First-principles data

[LAK on r2SCAN geometries] low-density amorphous InGaZnO4 (5.24 g/cm³), O atom (bonded to 3 In and 1 Zn; 3.68 Å from the defect) at an O vacancy (charge 0; the missing O was bonded to 1 In, 1 Ga and 1 Zn; nearest metals Ga at 1.5 Å, In at 1.9 Å, Zn at 3.0 Å, Zn at 3.4 Å and Zn at 3.7 Å) (remark: such values missed their lab check; a learned potential made the glass): C_Q (e²qQ/h) of ¹⁷O = 3.37 MHz
[r2SCAN with semicore states] amorphous In-Ga-Zn-O (In:Ga:Zn = 2:2:1), O atom (bonded to 2 In and 1 Ga at 1.86 to 2.13 Å), defect-free, quenched sample 7 (remark: such values missed their lab check; a learned potential made the glass): C_Q (e²qQ/h) of ¹⁷O = 5.84 MHz